1. HfO2/SiO2 on Si0.75Ge0.25(001) strained to Si, Si dangling bond (backed by one Ge, one O and one Si) with added S (charge -1; 0.2 Å into the Si0.75Ge0.25 from the Si0.75Ge0.25/SiO2 interface at the channel's upper face; nearest its centre are S at 1.0 Å, Si at 1.0 Å and O at 2.4 Å) in a stack: PBEsol on HSE06 geometries (remark: atoms' shifts narrowly missed their lab check; one small model of the interface; the alloy is an ordered stand-in) defect-induced initial-state O 1s CLS of a single atom at 3.5 Å from the centre of the defect -0.27 eV, defect-induced initial-state Si 2p CLS of a single atom at 3.6 Å from the centre of the defect -0.22 eV, defect-induced initial-state Si 2p CLS of a single atom at 3.7 Å from the centre of the defect -0.24 eV, defect-induced O 1s BE shift without final-state effects (one atom 3.8 Å from the defect center, lower signed value of the 2 site types there) -0.42 eV, change in O 1s binding energy on introducing the defect (initial-state model, single atom, higher in value of 2 kinds of site 3.8 Å from the defect centre) -0.36 eV, mean initial-state Si 2p core-level shift (CLS) in binding energy due to the defect for 2 atoms at 3.8 Å from its centre (lower in value of 2 inequivalent sets there) -0.24 eV
2. MIM structure with a monoclinic HfO2(010) dielectric, TiN(001) electrodes and 7.5 × 10¹⁴ cm⁻² of excess O, H on O's site (2.0 Å into the monoclinic HfO2(010) from the electrode's outer plane; nearest its centre are H at 0.0 Å, O at 1.0 Å and O at 1.5 Å) in a stack: PBEsol on r²SCAN geometries (remark: atoms' shifts narrowly missed their lab check; one small model of the interface; includes a wider rearrangement of the stack; atoms move off their sites) defect-induced initial-state O 1s binding-energy shift for one atom 3.2 Å from the defect center (3rd highest value among 3 site types at that distance) 0.15 eV, defect-induced initial-state O 1s binding-energy shift for one atom 3.2 Å from the defect center (2nd highest value among 3 site types at that distance) 0.24 eV, defect-induced O 1s core-level binding energy shift (initial-state approximation, single atom at 3.2 Å from the defect centre, highest-valued of 3 groups there) 0.40 eV, defect-induced initial-state Hf 4f CLS of a single atom at 3.2 Å from the centre of the defect 0.51 eV
3. amorphous InGaZn4O7 with an amorphous Al2O3 overlayer, O vacancy with added H (charge +3; 2.6 Å into the amorphous Al2O3 from the interface; nearest its centre are H at 0.0 Å, O at 1.0 Å and O at 1.7 Å) in a stack: PBEsol on HSE06 geometries (remark: atoms' shifts narrowly missed their lab check; one small model of the interface; includes a wider rearrangement of the stack; atoms move off their sites; the passivant doesn't stay bonded at the defect) change in O 1s binding energy on introducing the defect (initial-state model, single atom, higher in value of 2 kinds of site 3.1 Å from the defect centre) 1.26 eV, defect-induced O 1s BE shift without final-state effects (one atom 3.3 Å from the defect center, lower signed value of the 2 site types there) 0.70 eV, change in O 1s binding energy on introducing the defect (initial-state model, single atom, higher in value of 2 kinds of site 3.3 Å from the defect centre) 1.01 eV
4. amorphous In3GaZn2O8 with an amorphous Al2O3 overlayer, O vacancy with added N (charge -1; 0.1 Å into the amorphous In3GaZn2O8 from the interface; nearest its centre are N at 0.0 Å, Al at 1.8 Å and Ga at 1.9 Å) in a stack: PBEsol on HSE06 geometries (remark: atoms' shifts narrowly missed their lab check; one small model of the interface) defect-induced initial-state O 1s CLS of a single atom at 2.8 Å from the centre of the defect -0.48 eV, defect-induced initial-state Al 2p CLS of a single atom at 2.8 Å from the centre of the defect 0.23 eV, defect-induced initial-state O 1s binding-energy shift for one atom 2.9 Å from the defect center (3rd highest value among 3 site types at that distance) -0.55 eV, defect-induced initial-state O 1s binding-energy shift for one atom 2.9 Å from the defect center (2nd highest value among 3 site types at that distance) -0.32 eV, defect-induced O 1s core-level binding energy shift (initial-state approximation, single atom at 2.9 Å from the defect centre, highest-valued of 3 groups there) 0.63 eV, defect-induced initial-state O 1s CLS of a single atom at 3.1 Å from the centre of the defect -0.18 eV
5. amorphous SiO2 with an amorphous Hf0.5Zr0.5O2 overlayer, O vacancy (charge 0; 0.3 Å into the amorphous Hf0.5Zr0.5O2 from the interface; nearest its centre are Si at 1.4 Å, Zr at 2.0 Å and O at 2.5 Å) in a stack: PBEsol on HSE06 geometries (remark: atoms' shifts narrowly missed their lab check; one small model of the interface) defect-induced initial-state O 1s CLS of a single atom at 3.4 Å from the centre of the defect 0.03 eV, defect-induced O 1s BE shift without final-state effects (one atom 3.5 Å from the defect center, lower signed value of the 2 site types there) -0.18 eV, change in O 1s binding energy on introducing the defect (initial-state model, single atom, higher in value of 2 kinds of site 3.5 Å from the defect centre) -0.03 eV, defect-induced initial-state Zr 3d CLS of a single atom at 3.5 Å from the centre of the defect -0.08 eV, defect-induced initial-state Si 2p CLS of a single atom at 3.7 Å from the centre of the defect -0.23 eV
6. SiO2/4H-SiC stack with (0001) and (000-1) interfaces, C vacancy (charge -2; 1.3 Å into the 4H-SiC from the interface at the Si face (0001) of 4H-SiC; nearest its centre are Si at 1.1 Å, Si at 1.9 Å and Si at 1.9 Å) in a stack: PBEsol on HSE06 geometries (remark: atoms' shifts narrowly missed their lab check; one small model of the interface) defect-induced initial-state O 1s CLS of a single atom at 3.0 Å from the centre of the defect -1.14 eV, defect-induced C 1s BE shift without final-state effects (one atom 3.1 Å from the defect center, lower signed value of the 2 site types there) -1.29 eV, change in C 1s binding energy on introducing the defect (initial-state model, single atom, higher in value of 2 kinds of site 3.1 Å from the defect centre) -0.69 eV, mean initial-state C 1s core-level shift (CLS) in binding energy due to the defect for 2 atoms at 3.2 Å from its centre (lower in value of 2 inequivalent sets there) -1.12 eV, mean initial-state C 1s core-level shift (CLS) in binding energy due to the defect for 2 atoms at 3.2 Å from its centre (higher in value of 2 inequivalent sets there) -1.01 eV, defect-induced initial-state O 1s CLS of a single atom at 3.4 Å from the centre of the defect -1.20 eV